Simulation summary

a collision-limit estimate on ωB97M(2)//PBE0-D3(BJ) with Lindemann falloff predicts that the gas-phase reaction CH2CHCHCCCH2 → CH2CCHCCCH2 + H (remark: not checked against measurements) has a log₁₀ kub (s⁻¹), upper bound at T = 300 °C and p(N2) = 100 Pa of -17.3.
a collision-limit estimate on PBE0-D3(BJ) with Lindemann falloff gives the gas-phase reaction SiI3N(CH3)2 → SiI2N(CH3)2 + I (remark: not checked against measurements) a log₁₀ kub (s⁻¹), upper bound at T = 300 °C and p(N2) = 100 Pa of -7.9.
a collision-limit estimate on PBE0-D3(BJ) with Lindemann falloff gives the gas-phase reaction AlHBr2 → AlHBr + Br (remark: not checked against measurements) a log₁₀ kub (s⁻¹), upper bound at T = 300 °C and p(N2) = 100 Pa of -24.2.
a collision-limit estimate on PBE0-D3(BJ) with Lindemann falloff gives the gas-phase reaction WCl5 → WCl4 + Cl (remark: not checked against measurements; spin-orbit coupling is treated only roughly) a log₁₀ kub (s⁻¹), upper bound at T = 300 °C and p(N2) = 100 Pa of -7.7.
a collision-limit estimate on r2SCAN-D4//PBE0-D3(BJ) with Lindemann falloff gives the gas-phase reaction MoOCl3 → MoOCl2 + Cl (remark: not checked against measurements) a log₁₀ kub (s⁻¹), upper bound at T = 300 °C and p(N2) = 100 Pa of -15.8.
transition-state theory on PBE0-D3(BJ) with Lindemann falloff predicts that the gas-phase reaction Al(EtCp)I2 → AlHI2 + cyclo[C(CHCH3)CHCHCHCH] (remark: the same calculation in ωB97M-V missed its lab check on main-group rates; the saddle lies below the separated products; a bond opens before this saddle, over an unknown barrier) has a log₁₀ kub (s⁻¹), upper bound at T = 300 °C and p(N2) = 100 Pa of -3.7.
a collision-limit estimate on CCSD(T)//PBE0-D3(BJ) with Lindemann falloff gives the gas-phase reaction CH3CH2CH2N(CH3)CH3 → CH3CH2CH2 + N(CH3)2 (remark: not checked against measurements) a log₁₀ kub (s⁻¹), upper bound at T = 300 °C and p(N2) = 100 Pa of -9.3.
a collision-limit estimate on CCSD(T)//PBE0-D3(BJ) with Lindemann falloff gives the gas-phase reaction Pt(PF3)4 → Pt(PF3)3 + PF3 (remark: not checked against measurements) a log₁₀ kub (s⁻¹), upper bound at T = 300 °C and p(N2) = 100 Pa of 6.7.
a collision-limit estimate on ωB97M-V//PBE0-D3(BJ) with Lindemann falloff gives the gas-phase reaction Al(C2H5)2Cl → Al(C2H5)2 + Cl (remark: not checked against measurements) a log₁₀ kub (s⁻¹), upper bound at T = 300 °C and p(N2) = 100 Pa of -30.8.
a collision-limit estimate on r2SCAN-D4//PBE0-D3(BJ) with Lindemann falloff predicts that the gas-phase reaction Al(N(CH3)2)2(CH3O) → Al(N(CH3)2)(CH3O) + N(CH3)2 (remark: not checked against measurements) has a log₁₀ kub (s⁻¹), upper bound at T = 300 °C and p(N2) = 100 Pa of -11.8.
a collision-limit estimate on r2SCAN-D4//PBE0-D3(BJ) with Lindemann falloff gives the gas-phase reaction CH3CH(CH3)NCHCH3 → CH3CHCH3 + CH3CHN (remark: not checked against measurements) a log₁₀ kub (s⁻¹), upper bound at T = 300 °C and p(N2) = 100 Pa of -4.8.
a collision-limit estimate on ωB97M-V//PBE0-D3(BJ) with Lindemann falloff gives the gas-phase reaction RuOF3 → RuOF2 + F (remark: not checked against measurements; a ground state's spin is unsure) a log₁₀ kub (s⁻¹), upper bound at T = 300 °C and p(N2) = 100 Pa of -10.9.
a collision-limit estimate on CCSD(T)//PBE0-D3(BJ) with Lindemann falloff gives the gas-phase reaction AlH2(EtCp) → AlH2(cyclo[C(CH2)CHCHCHCH]) + CH3 (remark: not checked against measurements) a log₁₀ kub (s⁻¹), upper bound at T = 300 °C and p(N2) = 100 Pa of -10.4.
a collision-limit estimate on PBE0-D3(BJ) with Lindemann falloff gives the gas-phase reaction SiH3OC(CF3)(CHC(CF3)(O)) → SiH3OC(CF3)(CHCO) + CF3 (remark: not checked against measurements) a log₁₀ kub (s⁻¹), upper bound at T = 300 °C and p(N2) = 100 Pa of -8.6.
a collision-limit estimate on ωB97M-V//PBE0-D3(BJ) with Lindemann falloff gives the gas-phase reaction SiCl4 → SiCl3 + Cl (remark: not checked against measurements) a log₁₀ kub (s⁻¹), upper bound at T = 300 °C and p(N2) = 100 Pa of -25.2.
a collision-limit estimate on PBE0-D3(BJ) with Lindemann falloff gives the gas-phase reaction Co2(CO)8 → Co2(CO)7 + CO (remark: not checked against measurements; a ground state's spin is unsure; the products need a change of spin) a log₁₀ kub (s⁻¹), upper bound at T = 300 °C and p(N2) = 100 Pa of 6.8.
a collision-limit estimate on CCSD(T)//PBE0-D3(BJ) with Lindemann falloff gives the gas-phase reaction Al(Me-amd)Cl2 → Al(Me-amd)Cl + Cl (Me-amd: N,N'-dimethylacetamidinate) (remark: not checked against measurements) a log₁₀ kub (s⁻¹), upper bound at T = 300 °C and p(N2) = 100 Pa of -29.6.
a collision-limit estimate on ωB97M(2)//PBE0-D3(BJ) with Lindemann falloff predicts that the gas-phase reaction Pt(MeCp)(CH3)3 → Pt(CH3)3 + MeCp (remark: not checked against measurements; far from the other functionals) has a log₁₀ kub (s⁻¹), upper bound at T = 300 °C and p(N2) = 100 Pa of -9.8.
a collision-limit estimate on ωB97M(2)//PBE0-D3(BJ) with Lindemann falloff predicts that the gas-phase reaction Ni(CH2CHCH2)Cp → NiCp + CH2CHCH2 (remark: not checked against measurements; far from the other functionals) has a log₁₀ kub (s⁻¹), upper bound at T = 300 °C and p(N2) = 100 Pa of -17.4.
a collision-limit estimate on r2SCAN-D4//PBE0-D3(BJ) with Lindemann falloff predicts that the gas-phase reaction Ir(MeCp)(chd) → Ir(cyclo[CH2CHCHCHCHCH])(MeCp) + H (chd: 1,3-cyclohexadiene) (remark: not checked against measurements) has a log₁₀ kub (s⁻¹), upper bound at T = 300 °C and p(N2) = 100 Pa of -14.8.
a collision-limit estimate on ωB97M(2)//PBE0-D3(BJ) with Lindemann falloff predicts that the gas-phase reaction Al(hfac)I2 → Al(hfac)I + I (hfac: hexafluoroacetylacetonate) (remark: not checked against measurements) has a log₁₀ kub (s⁻¹), upper bound at T = 300 °C and p(N2) = 100 Pa of -9.3.
transition-state theory on ωB97M-V//PBE0-D3(BJ) with Lindemann falloff gives the gas-phase reaction Al(CH2CHCH2)I2 → AlI + CH2CHCH2I (remark: this method missed its lab check on main-group rates; the saddle lies below the separated products; a bond opens before this saddle, over an unknown barrier) a log₁₀ kub (s⁻¹), upper bound at T = 300 °C and p(N2) = 100 Pa of -9.7.
a collision-limit estimate on ωB97M(2)//PBE0-D3(BJ) with Lindemann falloff gives the gas-phase reaction Al(N(CH3)2)2Cl → Al(N(CH3)2)Cl + N(CH3)2 (remark: not checked against measurements) a log₁₀ kub (s⁻¹), upper bound at T = 300 °C and p(N2) = 100 Pa of -15.0.
a collision-limit estimate on ωB97M-V//PBE0-D3(BJ) with Lindemann falloff predicts that the gas-phase reaction TaCl5 → TaCl4 + Cl (remark: not checked against measurements) has a log₁₀ kub (s⁻¹), upper bound at T = 300 °C and p(N2) = 100 Pa of -13.6.
a collision-limit estimate on ωB97M-V//PBE0-D3(BJ) with Lindemann falloff gives the gas-phase reaction Mo(PhMe)2 → Mo(cyclo[C(CH2)CHCHCHCHCH])(PhMe) + H (remark: not checked against measurements) a log₁₀ kub (s⁻¹), upper bound at T = 300 °C and p(N2) = 100 Pa of -15.4.
transition-state theory on ωB97M-V//PBE0-D3(BJ) with Lindemann falloff gives the gas-phase reaction Hf(N(CH3)2)3Cp → Hf(CH3NCH2)(N(CH3)2)Cp + HN(CH3)2 (remark: this method missed its lab check on main-group rates; the saddle lies below the separated products) a log₁₀ kub (s⁻¹), upper bound at T = 300 °C and p(N2) = 100 Pa of -1.1.
a collision-limit estimate on ωB97M(2)//PBE0-D3(BJ) with Lindemann falloff gives the gas-phase reaction SiI3OCH3 → SiI2OCH3 + I (remark: not checked against measurements) a log₁₀ kub (s⁻¹), upper bound at T = 300 °C and p(N2) = 100 Pa of -9.9.
a collision-limit estimate on ωB97M-V//PBE0-D3(BJ) with Lindemann falloff predicts that the gas-phase reaction Ti(CH3CH(CH3)O)4 → Ti(CH3CH(CH3)O)3(CH3CHO) + CH3 (remark: not checked against measurements) has a log₁₀ kub (s⁻¹), upper bound at T = 300 °C and p(N2) = 100 Pa of -11.8.
a collision-limit estimate on PBE0-D3(BJ) with Lindemann falloff gives the gas-phase reaction CH3NHCHCH2 → CH2CHNH + CH3 (remark: not checked against measurements) a log₁₀ kub (s⁻¹), upper bound at T = 300 °C and p(N2) = 100 Pa of -8.6.
a collision-limit estimate on PBE0-D3(BJ) with Lindemann falloff predicts that the gas-phase reaction MoOCl4 → MoCl4 + O (remark: not checked against measurements) has a log₁₀ kub (s⁻¹), upper bound at T = 300 °C and p(N2) = 100 Pa of -21.8.
transition-state theory on ωB97M(2)//PBE0-D3(BJ) with Lindemann falloff gives the gas-phase reaction Pt(CH2CHCH2)2 → Pt + CH2CHCH2CH2CHCH2 (remark: the same calculation in ωB97M-V missed its lab check on main-group rates; the saddle lies below the separated products; spin-orbit coupling is treated only roughly; a ground state's spin is unsure; the products need a change of spin) a log₁₀ kub (s⁻¹), upper bound at T = 300 °C and p(N2) = 100 Pa of -16.8.
a collision-limit estimate on r2SCAN-D4//PBE0-D3(BJ) with Lindemann falloff gives the gas-phase reaction RhCl(PF3)2 → Rh(PF3)2 + Cl (remark: not checked against measurements) a log₁₀ kub (s⁻¹), upper bound at T = 300 °C and p(N2) = 100 Pa of -16.4.